DFT results

| Crystal | Space group | System | Functional | Remark | Result |
|---|---|---|---|---|---|
| hydroxylated hexagonal La2O3(0001), with 10.0 OH per nm² | - | C atom (in C4H12N2Zr; bonded to 3 H and N; one of 4 alike) of the adsorbed product of the step O-H* + O-Zr(NMe2)3* → (O)2Zr(NMe2)2* + HNMe2 (earlier: Zr(NMe2)4 binds at O-H and loses NMe2 as HNMe2), coverage 0.83 per nm² | PBEsol ΔSCF on r2SCAN+rVV10 geometries | its lab check passed, but had no case like this; one of several forms of this termination; the surface is metastable, as it has a lower form; the product may have lower forms; a little less sure, as it converged slowly | E_B(C 1s) (adsorbate-free surface E_vac = 0, calibrated to one experimental line) 289.09 eV |
| the aqueous cleavage of the Al-N bond of Al(OH)F(H2O)-NHAl(OH)2(H2O) (a cluster model of AlN) by F⁻ | - | 3 further explicit waters, etchant at 1 mol/L, a path on which the metal first binds the new group | PBE0-D3(BJ)/SMD//B3LYP-D4 | this method missed its lab check; includes the metal's uptake of water; the metal may hold too few waters; forms with a further bridge, which can be much lower, were left out | G_rel of the reactant complex (RC) at 25 °C, with the infinitely separated reactants set to zero -9.2 kJ mol⁻¹; Gibbs free energy of the first transition state (Al-F bond formation and H transfer) relative to the separated reactants at 25 °C 7.1 kJ mol⁻¹; Gibbs free energy change from the separated reactants to the bond-intact intermediate bearing a new non-water ligand on the metal center at 25 °C -24.4 kJ mol⁻¹; Gibbs free energy change ΔG on going from the separated reactants to the second TS (Al–N scission) at 25 °C 16.9 kJ mol⁻¹; G_rel of the product complex (25 °C, reference: infinitely separated reactants) -69.8 kJ mol⁻¹ |
| unsupported (011) nanosheet comprising 8 cationic layers of orthorhombic Pca21-HfO2 | - | bulk P along [001], NH-substituted surfaces (1 O replaced per 37 Å² on each) | HSE06 on r2SCAN+rVV10 geometries | not checked against measurements; includes the effect of the field from its faces' net charge; the bare film is only metastable; it may have no barrier to the lower form; only metastable | energy per O-to-NH exchange on the clean film by reaction with NH3 and loss of H2O (products minus reactants) 0.974 eV |
| Ir(111), with a quarter layer of O in fcc hollows (2×2) | - | surface Ir atom (bonded to 9 Ir, and to Cl of the adsorbate; 1.2 Å below the adsorbate-free surface's top heavy atom; one of 3 alike) beside reacted SnCl4 (split into ClSn (on Ir) and 3 × Cl (on Ir)), coverage 0.98 per nm² | r2SCAN on r2SCAN+rVV10 geometries | other products may be lower | Bader charge on Ir in the ground state 0.12 e; net Bader charge of the core-ionized iridium atom, core-hole charge included -0.05 e |
| wurtzite AlN | P63mc | Ga on Al's site next to a vacancy of N, charge +2, spin 1/2, about Cs symmetry, nucleus: N with 4 Al at 1.84 to 1.92 Å, 3.71 Å from the atom with the most spin, mean of 2 alike | DFT-HSE06 | - | ¹⁴N Fermi contact hyperfine constant 4.82 MHz; ¹⁴N dipolar HFCC A_dip (A∥ = A_iso + 2A_dip) 1.58 MHz; C_Q(¹⁴N) 0.45 MHz; electric field gradient asymmetry parameter 0.24; ∫(ρ↑ − ρ↓) dV over the atom's Voronoi cell 0.029 electrons; PAW-sphere s spin population of the atom 0.002 electrons |
| polar orthorhombic (Pca21) ZrO2 with Ga on 6.25% of the cation sites and compensating vacancies on 1.56% of the O sites | - | clamped to the polar phase's (001) plane at -3% biaxial strain, in its own lowest orientation, one quasi-random Zr30Ga2O63 cell | DFT-PBEsol | not checked against measurements | energy above the polar Pca2_1 film -54.5 meV per formula unit |
| aqueous cleavage of the Sn-O bond of Sn(CH3)2(OH)-OSn(OH)2CH3 (a cluster model of a tin-oxo resist) by HF with H3O⁺ | - | 1 M pre-complexed etchant, +3 explicit H2O, new metal-ligand bond forms first | r2SCAN-D4/SMD//B3LYP-D4 | this method missed its lab check; a lower path may exist; the metal has fewer neighbors than in many solids, so may react far more easily than its film; the metal may hold too few waters; ωB97M-V's barriers on metals are below measured ones; forms with a further bridge, which can be much lower, were left out | largest free energy barrier at 25 °C measured from the reactants or any preceding minimum 36.7 kJ mol⁻¹; lg(k/s⁻¹) per bond from Eyring theory at 25 °C and c(preassociated etchant) = 1 mol/L 6.4 |
| clean (0001) surface of cobalt | - | band of the up-and-down vibration of H bonded to three Co (one mode per cell) at the reacting site after the step aniline → NHPh* + H* (aniline dissociates at a bond to H), in-plane cell area of 0.8 nm² | r2SCAN+rVV10 | not checked against measurements; the product may have lower forms | IR intensity per cell from the dynamic dipole normal to the surface 1.9 km/mol |
| amorphous gallium-zinc oxide (1:5 Ga:Zn) | - | O atom (bonded to 4 Zn; 4.00 Å from the defect) at an O vacancy holding one H (charge +1; as H on metal; the missing O was bonded to 5 Zn; nearest metals Zn at 1.9 Å, Zn at 2.3 Å, Zn at 2.3 Å, Zn at 2.4 Å and Zn at 2.7 Å) | DFT-r2SCAN | not checked against measurements; a learned potential made the glass; without the cell's charged background, about 0.2 eV higher per unit of positive charge; with the core hole its sign may differ | initial-state O 1s binding energy relative to the average for oxygen in the defect-free film -0.15 eV; change in the atom's initial-state O 1s binding energy on introducing the defect -0.04 eV |
| NH2/NH-terminated β-Si3N4(0001) (6.0 and 6.0 nm⁻², respectively) | - | reaction N-W(NtBu)2(NMe2)* + N2H4 → N-W(NtBu)2(NHNH2)* + HNMe2 (co-reactant's ligand exchange; following N-H* + W(NtBu)2(NMe2)2 → N-W(NtBu)2(NMe2)* + HNMe2; the grafted W is bonded to one NH of the surface), in-plane supercell area of 1.50 nm² | transition-state theory on HSE06-D3(BJ)//r2SCAN+rVV10 | r2SCAN+rVV10 missed its lab check on barriers | log10(k/s⁻¹) from the adsorbed state at 100 °C -1.5; log10(k/s⁻¹) from the adsorbed state at 200 °C 1.4; log10(k/s⁻¹) from the adsorbed state at 300 °C 3.3; log10(k/s⁻¹) from the adsorbed state at 400 °C 4.7 |
| Mo2C | Pbcn, orthorhombic | V_Mo–Cl complex, Cl in a Mo vacancy surrounded by 3 Mo and 4 C, C host atoms displaced from ideal sites, vacancy creation included, Cl supplied from Cl2 gas, removed Mo to pure Mo | DFT-r2SCAN | not checked against measurements | dissolution energy neglecting zero-point vibrations 3.37 eV; heat of solution with zero-point correction 3.42 eV |
| dissociation of Si3H8* into SiH3SiH2* and SiH3* on the Si-terminated Mo3Si(110) slab precovered by N(CH3)2 at 3.7 per nm² | - | in-plane cell area 1.35 nm² | harmonic transition-state theory on r2SCAN+rVV10//rev-vdW-DF2 | the same calculation in rev-vdW-DF2 missed its lab check on clean surfaces' barriers; the layer rearranges into a higher form than its reference, and a lower one may exist; an adsorbate has partly split; the search may have missed a lower arrangement of the layer | base-10 logarithm of the forward reaction rate constant in s⁻¹ at 200 °C 8.8; base-10 logarithm of the forward reaction rate constant in s⁻¹ at 300 °C 9.5; base-10 logarithm of the forward reaction rate constant in s⁻¹ at 400 °C 10.0; 300 °C reverse rate constant per site at unit coverages, log10(k/s⁻¹) 2.5 |
| amorphous Ga-Zn oxide (Ga:Zn = 1:1) | - | O atom (neighbours Ga at 1.85 Å (which has 4 O), Ga at 1.87 Å (4 O), Zn at 2.00 Å (3 O), Zn at 2.43 Å (4 O); 3.48 Å from the defect) at an O vacancy (charge 0; the missing O was bonded to 2 Ga and 1 Zn; nearest metals Ga at 1.4 Å, Zn at 1.8 Å, Ga at 2.1 Å, Ga at 3.3 Å and Zn at 3.3 Å) | r2SCAN with half a core hole | such values missed their lab check; a learned potential made the glass | O K-edge onset energy relative to that of the same atom in the defect-free cell -0.62 eV; O K-edge NEXAFS centroid shift referenced to the same atom without the defect 0.19 eV |
| amorphous Si40O70 (SiOₓ, x = 1.75) | - | reaction Si-Si + H2 → Si-H + H-Si of one molecule with one Si-Si bond, at one 2.37 Å bond picked for a low transition state and for a low product, with the attacked Si bonded to 3 O and 1 Si, and the leaving Si to 3 O and 1 Si at angles of 107°, 110° and 112° to the bond, in the product | r2SCAN+rVV10 | the glass is a bond-switching model | QTAIM charge of the attacked Si center 3.13 e; q_Bader(leaving Si) 3.13 e; net atomic charge of the molecule's attacking H from Bader analysis -0.67 e; net atomic charge of the transferred H from Bader analysis -0.68 e |
| clean NiSi(010) surface (indexed in Pnma with b as the shortest axis) | - | N atom (bonded to 2 H and C, and to Si of the surface) of intact adsorbed tBuNH2, adsorbate coverage of 0.89 per nm² | r2SCAN+rVV10 | the thin slab distorts; the surface is metastable, as it has a lower form | N–H bond length 1.03 Å; N–C bond length 1.52 Å; d(N–Si_surf) 1.93 Å; z coordinate relative to the highest non-hydrogen atom of the slab without adsorbate 1.7 Å |
| a shorted capacitor of polar (Pca21) Hf0.5Zr0.5O2 (001) between Ti-ended TiN(111) electrodes | - | 8 cation planes thick, ordered alloy, rock-salt TiN strained to fit the film, abrupt single-domain model, polarization counted from cubic fluorite, with Hf in place of all the outermost cations at its top interface, at the bottom electrode | PBEsol with a finer k-mesh on r2SCAN+rVV10 geometries | the same calculation in r2SCAN+rVV10 missed its lab check; includes any change in the interface's bonding | electron barrier with polarization pointing away from the electrode minus that with it pointing toward the electrode 0.42 eV |
| bare Ru(0001) | - | band of the C-C stretch of CH bonded to two C (mixed with the bend of CH bonded to two C and Ru; C-C stretch of CH bonded to two C and Ru; one mode per cell) at the reacting site before the step C5H5* + H* → CpH (earlier: CpH dissociates at a bond to H), 1.0 nm² cell | DFT-PBEsol | not checked against measurements | IR intensity per cell from the dynamic dipole normal to the surface 0.0 km/mol |
| interstitial Be atom in fluorinated silicate glass (SiOF) containing 7% F | - | charge state 0, ground-state site in each structural model, averaged over models | DFT-r2SCAN | not checked against measurements; the glass is a bond-switching model | E_sol vs. bulk Be 0.63 eV; solution energy relative to an isolated Be atom -3.17 eV |
| zinc blende AlN with Ca on 16.7% of the cation sites and Sn on 16.7% of the cation sites | - | stress-free, one quasi-random Al32Ca8Sn8N48 cell | r2SCAN+rVV10 | not checked against measurements | ΔE vs. wurtzite (B4) 37.7 meV per formula unit |
| the gas-phase dissociative ionization e⁻ + MgCp(SiH3) → Mg(SiH3) + Cp⁺ + 2 e⁻ | - | - | ωB97M-V//ωB97X-D3(BJ) | not checked against measurements | minimum energy thermochemically required for the reaction at 0 K 11.99 eV |
| wurtzite ZnO | P63mc | Li on Zn's site next to Li on Zn's site, in its lowest form at each charge | DD-r2SCAN | the pair may not be bound; not checked against measurements | (1−/2−) double acceptor level above the valence band 1.56 eV; dε(-1/-2)/dP, referenced to the VBM -19 meV/GPa; pressure dependence of the (-1/-2) level depth below E_C, d(E_C − E_T)/dP 34 meV/GPa |
| amorphous multicomponent oxide with In, Ga and Zn cations in a mole ratio of 1:4:1 | - | 12 Zn atoms, melt-quench model no. 7, without defects | DFT-r2SCAN | such values missed their lab check; a learned potential made the glass | mean abs(C_Q) of Zn-67 over all sites 23.6 MHz; mean absolute value of C_Q (e²qQ/h) for ⁶⁷Zn in the 7 ZnO4 polyhedra 28.2 MHz; mean absolute value of C_Q (e²qQ/h) for ⁶⁷Zn in the 5 ZnO5 polyhedra 17.0 MHz |
| fluorite CaF2 | - | interstitial H atom paired with Y substituting for Ca, charge 0, C4v symmetry, local vibrational mode: the highest of 3, mainly a stretch of Y-H | DFT-r2SCAN | - | vibrational frequency in the harmonic approximation 1075 1/cm; harmonic vibrational frequency of the deuterated defect (H → D) 774 1/cm |
| Si2CN4 | Aea2 | W on C's site | DFT-r2SCAN | - | d_min(W–N), q = +2 1.74 Å; distance of the W atom from the lattice site, charge +2 1.20 Å; d_min(W–N), q = +1 1.74 Å; distance of the W atom from the lattice site, charge +1 1.23 Å; d_min(W–N), q = 0 1.80 Å; distance of the W atom from the lattice site, charge 0 1.25 Å |